PET-OMat-S (machine-learned potential) run on Ca4Cu4SbAs3 (space group I4mm), under 20 GPa finished: lowest optical-branch frequency at the BZ center (negative for an imaginary mode) = 73.10 1/cm
HISS+SOC run on ZrMo2AlN4 (space group P3m1) finished: computed electronic band gap = 0.00 eV
LDA run on In3GaAl3Sb7 (space group R3m) finished: computed electronic band gap = 0.00 eV
rVV10 run on HfMo2O8 (space group P-3m1) (remark: doubtful: it relaxed to a cell whose proportions differ from the given one's by over 8%) finished: electron effective mass m* = 0.93 m₀